crystal & space group & case & method & theoretical energy gap [eV] & experiment \\
\hline
InGa$_{2}$As$_{3}$ & Pm & Pm ordered phase, 50% dissimilar pairs & LDA & 0.00 & - \\
ReSTe & F$\bar{4}$3m & - & HSE06@PBE & 0.57 & - \\
LiScAs$_{2}$O$_{7}$ & C2 & - & HSE06 & 5.58 & - \\
Cs$_{2}$Au$_{2}$Zr$_{2}$PN$_{3}$ & Fmm2 & - & PBEsol & 0.71 & - \\
ZrO2 & P42/nmc & - & PBE0@PBE & 6.78 & band gap = 5.8 eV (tetragonal) \\
YInAlN$_{3}$ & I4mm & - & mBJ & 1.80 & - \\
ZrSn$_{3}$O$_{8}$ & P3m1 & - & HSE06@PBE & 3.94 & - \\
TaPt$_{3}$ & Pmmn & -1% biaxial strain parallel to (001) & r2SCAN & 0.00 & - \\
BaMg$_{2}$Pb$_{2}$ & P4/nmm & +1.5% biaxial strain parallel to (001) & PBEsol & 0.00 & - \\
Ti$_{2}$VCo$_{3}$ & P3m1 & at 6 GPa & LDA & 0.00 & - \\
ordered InP$_{0.75}$As$_{0.125}$Sb$_{0.125}$ & Cm & under +1.12% shear between [001] and [010] & PBE & 0.00 & - \\
NaAgPdH$_{4}$ & P4$_{2}$/mmc & - & HSE06@PBE & 1.92 & - \\